Computed values

formula, space group, case, functional, remark, ΔE_sub [eV]
Ti₃Pd₅, P4/mmm, "Ta substitutional on Ti (Ta(Ti)) (next to 9 Pd and 5 Ti), 1 in 12", SevenNet-l3i5 (machine-learned potential), -, 0.6
Sr₃Sn₂O₇, Cmcm, "Br substitutional on O (Br(O)) (site 1 of 4), 1 in 28", HSE06, doubtful: it includes the strain energy of another functional's geometry, 5.2
kotulskite (PdTe), P6₃/mmc, "Ta substitutional on Pd (Ta(Pd)), 1 in 16", PBEsol, -, 1.1
MgCd₂HgTe₄, I-42m, "Al substitutional on Hg (Al(Hg)), 1 in 4", LDA, doubtful: it includes the strain energy of another functional's geometry, 0.3
Y4As3Sb, Cmmm, "Te substituting for Sb, 1 in 4", r2SCAN, -, -1.1
TaW₂MoS₈, Cm, "Se substitutional on S (Se(S)) (site 1 of 8), 1 in 32", r²SCAN+D3(BJ), -, 0.5
CV2, P-3m1, "Sb substituting for V, 1 in 18", PET-OMat-S (machine-learned potential), -, 3.9
La4GeAs2, I-42d, "Al substituting for As, 1 in 8", r2SCAN, -, 3.0
CdI2-type HfTe₂, -, "Ru substitutional on Hf (Ru(Hf)), 1 in 9", rVV10, -, 2.5
L21 MnCo₂Al, -, "Zn substitutional on Mn (Zn(Mn)), 1 in 8", r2SCAN, -, 0.8
Nb₂C, P-3m1, "Zr substitutional on Nb (Zr(Nb)), 1 in 18", HSE06, doubtful: it includes the strain energy of another functional's geometry, 0.1
alpha-Ge₃N₄, -, "Mn substitutional on Ge (Mn(Ge)) (site 2 of 2), 1 in 12", LDA, doubtful: it includes the strain energy of another functional's geometry, 1.4
A15 Nb₃Bi, -, "Pb substitutional on Bi (Pb(Bi)), 1 in 8", PET-OMAD-S (machine-learned potential), -, 0.4
PbAt2, C2/m, "Te substituting for At, 1 in 24", rVV10, -, 1.5
La₂CoPdC, P4/mmm, "Zn substitutional on Pd (Zn(Pd)), 1 in 6", PET-OMat-S (machine-learned potential), -, 0.9
paramontroseite VO₂, -, "Na substitutional on vanadium (Na(V)), 1 in 8", HSE06, doubtful: it includes the strain energy of another functional's geometry, 3.7